Q: What does binary-encounter-Bethe (BEB) theory on G0W0 levels//ωB97X-D3(BJ) give for gaseous n-C4F9 (name: nonafluorobutyl radical) (remark: not checked against measurements)?
A: The total electron ionization cross section at 100 eV is 15.9 Å², the total electron ionization cross section at 200 eV is 14.9 Å², the total electron ionization cross section at 500 eV is 9.98 Å² and the total electron ionization cross section at 1000 eV is 6.40 Å².

Q: What does PBEsol on rescaled r²SCAN geometries give for an isolated 0.98 nm thick (100) slab of Nb3Al in Pm-3n (7 atomic planes ending in Al/Nb at each surface, along whichever <100> direction in the film plane conducts better, 300 K) (remark: not checked against measurements; functionals differ widely on its moments)?
A: The ballistic conductance per unit width at E − EF = -0.2 eV is 5.57 G₀/nm, the ballistic conductance per unit width at E − EF = -0.1 eV is 6.05 G₀/nm, the ballistic conductance per unit width at E − EF = +0.1 eV is 4.93 G₀/nm and the ballistic conductance per unit width at E − EF = +0.2 eV is 5.02 G₀/nm.

Task: estimate the PBEsol (partly with r²SCAN force constants) + T-matrix and Boltzmann transport result for As_N in β-Si3N4 in P6_3/m (Wyckoff 6h N site, charge state -2, off-centre As, phonon–carrier scattering neglected, nd = 1×10²⁰ cm⁻³) (remark: the same calculation in r2SCAN missed its lab check on dopants that give free carriers; this method makes the pure crystal's conductivity far too high).
Answer: average inverse relaxation time for phonon-defect scattering at 2 THz (mass term only) 1.1 ns⁻¹, average inverse relaxation time for phonon-defect scattering at 3 THz (mass term only) 15 ns⁻¹, average inverse relaxation time for phonon-defect scattering at 4 THz (mass term only) 130 ns⁻¹, average inverse relaxation time for phonon-defect scattering at 6 THz (mass term only) 100 ns⁻¹, average inverse relaxation time for phonon-defect scattering at 8 THz (mass term only) 71 ns⁻¹ and average inverse relaxation time for phonon-defect scattering at 12 THz (mass term only) 52 ns⁻¹

Task: estimate the DFT-r2SCAN result for an O atom (of a hydroxyl; neighbours Ga at 1.87 Å (which has 4 O), In at 2.17 Å (6 O); H at 0.983 Å; 0.98 Å from the defect) at interstitial H (charge +1; as a hydroxyl; nearest metals Ga at 2.3 Å, In at 2.6 Å, In at 2.8 Å, Ga at 3.1 Å and In at 3.2 Å) in amorphous multicomponent oxide with In, Ga and Zn cations in a mole ratio of 2:1:1 (remark: not checked against measurements; a learned potential made the glass; includes a lasting rearrangement of the glass; without the cell's charged background, about 0.2 eV higher per unit of positive charge; with the core hole its sign may differ).
Answer: initial-state O 1s binding energy relative to the average for oxygen in the defect-free film 0.75 eV and initial-state O 1s core-level binding energy shift relative to the same atom in the defect-free structure 1.54 eV

Q: What does DFT-r2SCAN give for an O atom (bonded to 1 In and 2 Ga; 2.95 Å from the defect) at an O vacancy (charge +2; the missing O was bonded to 1 In and 2 Ga; nearest metals In at 2.4 Å, Ga at 2.4 Å, Zn at 2.7 Å, Zn at 2.8 Å and Zn at 3.0 Å) in amorphous In-Ga-Zn oxide (In:Ga:Zn = 1:2:1) (remark: not checked against measurements; a learned potential made the glass; without the cell's charged background, about 0.2 eV higher per unit of positive charge; with the core hole its sign may differ)?
A: The initial-state O 1s binding energy relative to the average for oxygen in the defect-free film is -0.54 eV and the initial-state O 1s core-level binding energy shift relative to the same atom in the defect-free structure is -0.06 eV.

Q: What does HSE06 + one-dimensional multiphonon theory give for As on Al's site in alpha-Al2O3 in R-3c (net spin 1 μB at charge +1 and 0 μB at charge 0) (remark: one charge is never the lowest (negative U); such values missed their lab check badly, and real capture can be far faster)?
A: The direct multiphonon hole capture cross-section at room temperature, charge state 0 is 1e-20 cm², the direct multiphonon hole capture cross-section at 150 K, charge state 0 is 7.4e-21 cm², the direct multiphonon hole capture cross-section at 450 K, charge state 0 is 2.7e-20 cm², the nonradiative hole capture coefficient at room temperature, direct multiphonon emission, for a centre initially in charge state 0 is 8e-14 cm³/s and the Ea of the hole-capture cross-section σp(T) around 300 K (initial charge state q = 0) is 0.04 eV.

Task: estimate the ωB97X-D3(BJ) result for the gas-phase protolysis Ir(EtCp)(CO)2 + HI → IrI(CO)2 + EtCpH (EtCpH: 1-ethylcyclopentadiene).
Answer: change in entropy from reactants to products at 298 K and 1 bar 48.2 J/(mol K) and zero-point energy correction to the reaction enthalpy 9.5 kJ/mol

Task: estimate the r²SCAN on HSE06 geometries result for Al on Si's site next to Ga on Si's site in alpha-quartz SiO2 in P3221 (charge -1, spin 1/2, about C1 symmetry, nucleus: Ga with 4 O at 1.78 to 1.90 Å, part of the defect, 1.9 Å from the atom with the most spin).
Answer: ⁶⁹Ga quadrupole coupling constant 30.0 MHz and Voronoi atomic spin population ρ -0.007 electrons

Q: What does PBEsol ΔSCF on r²SCAN+rVV10 geometries give for a C atom (bonded to 3 H and C) of intact adsorbed EtSH on bare In0.5Ga0.5As(110) (coverage 0.69 per nm²) (remark: its lab check passed, but had no case like this; the alloy is an ordered stand-in)?
A: The C 1s core ionization energy (relative to the vacuum level of the surface with no adsorbate, calibrated using one experimental peak) is 290.15 eV.

Q: What does DFT-r2SCAN give for the bcc Mo Σ17(530)/[001] symmetric tilt GB with Mn solute atoms (dopant on Mo site, 3.46 dopant atoms/nm²) (remark: the functionals differ on the solute's moment)?
A: The magnetic moment of the Mn solute is 2.81 μ_B.

Task: estimate the DFT-r2SCAN result for Al-terminated θ-CuAl2(001)/Ta-terminated TaN(0001) (WC type) coincidence interface with Si on the Cu site (1 solute per 1.08 nm², 3:15 surface unit cell match, twist angle 15°, TaN strain 0.1% and -3.7%) (remark: not checked against measurements; an idealized interface, with no sites tried inside the TaN).
Answer: min E_seg vs. substitutional solute in bulk CuAl2 (E_seg < 0: segregation favored) -0.35 eV

Task: estimate the DFT-r2SCAN result for H at V_O in a-InGaSnZnO (In:Ga:Sn:Zn = 2:1:1:2 at.) (mean across sites, EF at CBM, reservoirs ½O2 and ½H2) (remark: a learned potential made the glass; not checked against measurements).
Answer: formation energy at charge +1 2.98 eV